We ran GGA-PBEsol on a Mg dopant on an Au site (MgAu) in AcAuAsH (P3m1, no. 156) (1/8 substitution) and found that its calculated HOMO-LUMO gap is 0.000 eV. We ran r²SCAN on Fr$_{2}$HgF$_{2}$Cl$_{2}$ (I4/mmm, no. 139) and found that its V/N is 29.1 Å^3/atom. We ran r²SCAN on a neutral vacant Rb site (VRb) in Rb$_{2}$TeO$_{4}$ (rubidium tellurate) (I4/mmm, no. 139) (relative to the pure elements, supercell of 35 atoms) and found that its formation enthalpy is 4.60 eV. We ran GGA-PBEsol on BaPdZn$_{2}$(001) surface (Cmcm, no. 63) (15.1-Å-thick slab) and found that its electronic DOS in a window of about ±0.2 eV centered on the Fermi energy is 0.493 states/eV per atom.